First-principles data

Crystal & System & Theory & Remark & Adsorption energy before reaction (negative if bound) [eV] & ΔE$_{rxn}$ (separated reactants → separated products) [eV] & Energy of reaction from the isolated reactants to the adsorbed products, without desorption [eV] & E$_{des}$ of the gaseous product [eV] \\
\hline
Si(111) whose top-layer Si atoms each carry one H & etch step (*Si)SiH2Cl + H2O(g) → *SiH + SiH2Cl(OH)(g) (H2O breaking the last Si-Si back bond), surface area of 1.15 nm² per cell & ωB97M-V//r2SCAN+rVV10 & not checked against measurements & -0.21 & -0.68 & -0.92 & 0.24 \\